Li1 O8 Sb1 Ti1 W1 (P-42<sub>1</sub>m, no. 113) by r2SCAN -> net magnetic moment μ 0.00 μB/atom
As2 Ba1 K2 Li2 Ni1 S2 (Pmma, no. 51) by r2SCAN -> net magnetic moment μ 0.00 μB/atom
Hf1 Ni3 (I4/mmm, no. 139) by r2SCAN -> net magnetic moment μ 0.00 μB/atom
As3 Sb1 Si4 V4 (P4mm, no. 99) by revTPSS -> net magnetic moment μ 0.00 μB/atom
AgIrS2 (R-3m) by r2SCAN+rVV10 -> net magnetic moment μ 0.00 μB/atom
Cd2SCl2 (P-3m1) by HSE06+D3 -> net magnetic moment μ 0.00 μB/atom
strontium pyroantimonate (Fd-3m, no. 227) by HSEsol -> net magnetic moment μ 0.00 μB/atom
BaRu2Si2 (Fddd) by r2SCAN -> net magnetic moment μ 0.00 μB/atom
Ge6 Hf4 Sc3 Te1 (Pmmn, no. 59) by r2SCAN+rVV10 -> net magnetic moment μ 0.00 μB/atom
Al1 Mn10 N20 Si9 (P1, no. 1) by r2SCAN -> net magnetic moment μ 0.01 μB/atom
Hg3SiS2F6 (P-3m1) by HSE06+D3 -> net magnetic moment μ 0.00 μB/atom
titanium dioxide (P-31m, no. 162) by r2SCAN -> net magnetic moment μ 0.00 μB/atom